According to r²SCAN, Sc3RuAl3Sn2 (space group P-62m) has a plasma frequency of 1.78 eV, a rms Fermi velocity of 2.86 ×10⁵ m/s, a resistivity times mean free path of 47.9 ×10⁻¹⁶ Ω m², a lowest plasma frequency of 1.78 eV, a highest plasma frequency of 1.79 eV and a resistivity times mean free path along best axis of 43.0 ×10⁻¹⁶ Ω m². At the r2SCAN shifted to the HSE06 gap + SOC level, W2MoTe6 (space group P3m1) shows a calculated onset above band gap of 0.16 eV, an onset of direct absorption at 10 per μm of 1.70 eV, a direct absorption at 589 nm of 27 per μm and an efficiency of an ideal solar cell 0.5 μm thick by direct absorption of 27.7 %.